Simulation summary

- Li2BeSiO4 (space group #20), O-site F (F_O) (site 1 of 2), doped with 12.5% fluorine: HSE06 calculated width of the largest electronic gap close to EF 3.115 eV, calculated ε(lowest unoccupied) − ε(highest occupied) 2.225 eV, total magnetic moment per cell 1 μ_B, highest spin moment of any atom 0.278 μ_B